First-principles data

Ir (fcc) sigma-9 (221)[1-10] symmetric tilt boundary containing Cu, one solute atom per 0.89 nm² by RPBE (remark: the same calculation in r2SCAN missed its lab check) -> energy change on moving the solute from a substitutional site in bulk Ir to the most stable segregation site -0.21 eV